formula, symmetry, system, method, result
ScAlSi, I41md, -, hybrid DFT (HSE06), density of states within about 0.2 eV of the Fermi level 0.140 states/eV per atom
CSi4, C2/m, -, DFT (LDA), density of states within about 0.2 eV of the Fermi level 0.096 states/eV per atom
CSiW2, Pmc21, -, DFT (r2SCAN), density of states within about 0.2 eV of the Fermi level 0.385 states/eV per atom
Pd5Ti3, P4/mmm, -0.8% biaxial strain in the (110) plane, DFT (r2SCAN), "density of states within about 0.2 eV of the Fermi level 0.602 states/eV per atom; energy relative to the unstrained cell 1.994 meV/atom; mean in-plane stress, positive in tension -2.709 GPa"
AgCuAl2, R3m, -, AM05, "density of states within about 0.2 eV of the Fermi level 0.362 states/eV per atom; Drude plasma energy (mean over directions) 7.222 eV; Drude plasma energy (in the basal plane) 7.335 eV; Drude plasma energy (along c) 6.992 eV; resistivity times mean free path, ρλ (mean over directions) 9.615 10⁻¹⁶ Ω m²; resistivity times mean free path, ρλ (in the basal plane) 8.953 10⁻¹⁶ Ω m²"
Mo5Ti, Cmmm, on the lattice of VMo5, MS-PBEl, density of states within about 0.2 eV of the Fermi level 0.445 states/eV per atom
Mg2AgZn2Hg, C2/m, +1.5% biaxial strain in the (001) plane, hybrid DFT (HSE06), "density of states within about 0.2 eV of the Fermi level 0.236 states/eV per atom; mean in-plane stress, positive in tension 2.068 GPa"
BaCaZn, P4/mmm, -, DFT (LDA), density of states within about 0.2 eV of the Fermi level 0.861 states/eV per atom
HfPdNi2Ge2, P4mm, +1% biaxial strain in the (001) plane, revTPSS, density of states within about 0.2 eV of the Fermi level 0.983 states/eV per atom
MoPt6Zn, P4/mmm, -, optB86b-vdW, density of states within about 0.2 eV of the Fermi level 0.688 states/eV per atom
SrPt3Zn2, P6/mmm, -, AM05, density of states within about 0.2 eV of the Fermi level 0.355 states/eV per atom
CuSSb, Pmn21, -, TASK, density of states within about 0.2 eV of the Fermi level 0.309 states/eV per atom